Simulation summary

LDA gives NaLi2SbBr6 [R-3] a mean atomic volume of 26.1 A^3/atom.
rev-vdW-DF2 predicts that Li2HgSiS2Se2 [C2] has a mean atomic volume of 22.4 A^3/atom.
r2SCAN+D3(BJ) predicts that monoclinic Sc2In3YN6 [C2/m, no. 12] has a mean atomic volume of 12.4 A^3/atom.
PET-MAD-S 1.6 (machine-learned potential) gives orthorhombic CsAg2F3 [Immm, no. 71] a mean atomic volume of 19.0 A^3/atom.
PBEsol gives monoclinic Rb2HfCl2I4 [C2/m, no. 12] a mean atomic volume of 36.7 A^3/atom.
Stillinger-Weber (force field) gives rhombohedral ordered Cd0.8Zn0.2S0.2Te0.8 [R3m, no. 160] a mean atomic volume of 30.8 A^3/atom.
PBEsol predicts that monoclinic InAl2NAs2 [Cm, no. 8] has a mean atomic volume of 19.2 A^3/atom.
r2SCAN gives cubic YAlF6 [Fm-3m, no. 225] a mean atomic volume of 15.7 A^3/atom.